First-principles data

Within r2SCAN, germanium replacing bismuth (site 1 of 2) in Ba2Bi2O7 (Imma) (1 in 8) is found to have a ΔE_sub of -0.06 eV.
Within r2SCAN, Mg3Y3Hg3TlIn2 (Imm2) is found to have an E_f of -0.45 eV per atom.
A (10-11)-oriented surface of Ca4Au2Ge (R-3m) (12.9 Å film) was studied in PBEsol, where its work function equals 2.75 eV.
A (11-20)-oriented surface of K4BeP2 (R-3m) (13.8 Å film) was studied in HSEsol, where its computed Eg equals 1.05 eV.
Within BEEF-vdW, AlB2 (P6/mmm) is found to have a density of states within about 0.4 eV of the Fermi energy of 0.110 states/eV per atom.
Within mBEEF, silicon replacing titanium in Ruddlesden–Popper Sr3Ti2O7 (I4/mmm) (1 in 8) (remark: doubtful: it includes the strain energy of another functional's geometry) is found to have a ΔE_sub of 2.15 eV.
A (100)-oriented surface of MgBeZn2O4 (I-42m) (11.0 Å film) was studied in HSE06, where its electron affinity χ equals 5.00 eV.
A (001)-oriented surface of NbWMo (C2/m) (9.0 Å film) was studied in HSE06, where its computed Eg equals 0.00 eV.
MgFeC2O6 (R-3) was studied in PBEsol+DMFT, where its largest paramagnetic-state d-shell local moment at long times equals 3.868 μ_B and its max. instantaneous d moment equals 3.885 μ_B.
A (110)-oriented surface of Sc8RuCu2 (C2/m) (4.5 Å film) was studied in HSE06, where its computed Eg equals 0.00 eV.
Within HSE06, a (11-20)-oriented surface of Sc2AuGa3 (P3m1) (8.6 Å film) (remark: doubtful: it includes the strain energy of another functional's geometry) is found to have a surface energy per unit area of 1.45 J m⁻².
The neutral scandium vacancy (next to 2 C and 1 O) in Sc8C3Se4O (R-3m) (32-atom cell) was studied in r2SCAN, where its average outward breathing displacement of the defect's nearest neighbours equals 0.183 Å and its displacement d_max of the most displaced host atom equals 0.217 Å.
A neutral Zn vacancy in LaAg3Zn2 (P6/mmm) (36-atom cell) was studied in PBEsol, where its density of states within about 0.4 eV of the Fermi energy equals 0.598 states/eV per atom.
Within HISS, ZnN6 (P1) is found to have a computed widest band gap in the vicinity of the Fermi level of 5.890 eV and a computed HOMO-LUMO gap of 5.890 eV.
Within MACE-MPA-0 (machine-learned potential), Y4HfZrAs5P (Cm) is found to have a bulk modulus of 92 GPa.
A (0001) film of Ti4In3 (about 12 Å thick ({0001} on the underlying hexagonal axes), with Mg for the outermost In) was studied in PBEsol, where its work function equals 4.18 eV.
A (11-20)-oriented surface of La3ZnN (R-3c) (14.1 Å film) was studied in r²SCAN+D3(BJ) (remark: doubtful: it includes the strain energy of another functional's geometry), where its surface energy per unit area equals 1.15 J m⁻².
Ga7AlP6As2 (Cmm2) was studied in r2SCAN, where its lattice constant a equals 7.789 Å, its lattice parameter b equals 7.790 Å and its lattice parameter c equals 11.02 Å.
Within PBEsol+D3, a (11-20)-oriented surface of NaInSe2 (R-3m) (9.9 Å film) is found to have an electron affinity χ of 3.97 eV.
Within r²SCAN+D3(BJ), chlorine replacing selenium (site 4 of 6) in In2Ga2SSe3 (P3m1) (16.7% Cl) is found to have a computed HOMO-LUMO gap of 0.000 eV.
Neutral interstitial scandium in YScN2 (C2/m) (32-atom cell, from the pure elements) was studied in HSE06 (remark: doubtful: it includes the strain energy of another functional's geometry), where its formation energy equals 5.76 eV.
Hafnium replacing tantalum in TaNbMoP3 (P3m1) (1 in 4) was studied in LDA (remark: doubtful: it includes the strain energy of another functional's geometry), where its ΔE_sub equals -0.42 eV.
Manganese replacing iron in Ca2LaFeO6 (R-3) (1 in 4) was studied in r2SCAN (remark: not the ground state), where its computed HOMO-LUMO gap equals 0.000 eV.
Ni5PdSi3 (Amm2) was studied in PBEsol, where its bulk modulus equals 185 GPa.
Within GAM, a (110)-oriented surface of CuInSn (F-43m) (13.4 Å film) (remark: doubtful: it includes the strain energy of another functional's geometry) is found to have a surface energy per unit area of 0.37 J m⁻².
A (001)-oriented surface of TiWSi (Pnma) (8.0 Å film) was studied in HSE06 (remark: doubtful: it includes the strain energy of another functional's geometry), where its surface energy per unit area equals 2.76 J m⁻².
A (010)-oriented surface of Hg2Zn2STe3 (Cm) (8.7 Å film) was studied in HSE12, where its electron affinity χ equals 3.79 eV.
A (001)-oriented surface of MoRu6 (C2/m) (11.9 Å film) was studied in r2SCAN, where its ⟨dNN⟩ equals 2.578 Å, its film thickness measured between the outermost atomic centers equals 10.74 Å and its min. internuclear distance equals 2.489 Å.
A (10-10)-oriented surface of MnSe (P63mc) (3.6 Å film) was studied in HSE06 (remark: not the ground state), where its ionization potential (IP) equals 5.28 eV.
A (100)-oriented surface of Mg2LaSnGe (I4mm) (6.6 Å film) was studied in LDA (remark: doubtful: it includes the strain energy of another functional's geometry), where its surface energy per unit area equals 1.12 J m⁻².
SrAgIn (P-62m) was studied in vdW-DF-cx (remark: doubtful: it includes the strain energy of another functional's geometry), where its E_f equals -0.43 eV per atom.
Sr4Pt2Au (R-3m) was studied in PBEsol, where its density of states within about 0.2 eV of the Fermi energy equals 0.582 states/eV per atom.